Simulation summary

V5IrSi2 (C2) | DFT-r2SCAN | formation energy: -0.61 eV per atom
NiCrSe2 (R3m) | DFT-r2SCAN | formation energy: -0.53 eV per atom
K3Rh5Te10 (Cm) | DFT-r2SCAN | formation energy: -0.65 eV per atom
1T-TiTe2 (P-3m1) | rev-vdW-DF2 | formation energy: -0.71 eV per atom; vs measured: formation enthalpy -50.9 kcal/mol
LaNi3Al6 (P6/mmm), spin-restricted | DFT-r2SCAN | formation energy: -0.41 eV per atom
lepidocrocite-type vanadium(III) oxide hydroxide (Cmc21) | r²SCAN+U+rVV10 | formation energy: -2.00 eV per atom
CsBeF3 (Cmc21) | r²SCAN0 | formation energy: -3.46 eV per atom
ordered ZrSe0.5S1.5 (P-3m1) | r²SCAN+rVV10 | formation energy: -1.74 eV per atom
TmIr2B2 (Fddd) | DFT-PBE | formation energy: -0.72 eV per atom
Sr3Ir2O9 (R-3m) | DFT-r2SCAN | formation energy: -1.88 eV per atom
ScTiRe (I4mm) | DFT-r2SCAN | formation energy: -0.19 eV per atom
tungsten(III) fluoride (P63/mcm) | r²SCAN+rVV10 | formation energy: -2.05 eV per atom
TaNbN (P31m) | DFT-PBEsol | formation energy: -1.07 eV per atom
Li2CoCl4 (Cmmm) | DFT-r2SCAN | formation energy: -1.62 eV per atom
copper(I) borate (R32) | DFT-r2SCAN | formation energy: -1.03 eV per atom
Mg2ZrBr6 (P21/m) | r²SCAN+rVV10 | formation energy: -1.62 eV per atom
HeMnF3 (I4/mcm) | r²SCAN+U | formation energy: -2.20 eV per atom
NaLi3GeO4 (Ama2) | DFT-PBE | formation energy: -1.90 eV per atom
YCr3B4S12 (R32) | DFT-PBE | formation energy: -0.59 eV per atom
BeCN2 (Pbcm) | DFT-r2SCAN | formation energy: -0.59 eV per atom
SnGe5Te3 (P3m1) | r²SCAN+rVV10 | formation energy: 0.01 eV per atom
FeOCl·2H2O (P1) | DFT-r2SCAN | formation energy: -1.11 eV per atom
Nd5GeSb3 (P63/mcm) | DFT-r2SCAN | formation energy: -1.19 eV per atom
K2GdO3 (P2/m) | DFT-r2SCAN | formation energy: -2.30 eV per atom